crystal	system	method	effective coordination number of Si	mean bond length at Si sites [Å]	effective coordination number of Zr	mean bond length at Zr sites [Å]	effective coordination number of O	mean bond length at O sites [Å]
orthorhombic antipolar ZrO<sub>2</sub> (space group No. 61, Pbca) containing silicon on 6.25% of its cation sites	clamped to the polar phase's (001) plane at -1% biaxial strain, in its own lowest orientation, one quasi-random Zr30Si2O64 cell	r2SCAN+rVV10	4.7	1.762	6.7	2.147	3.2	2.099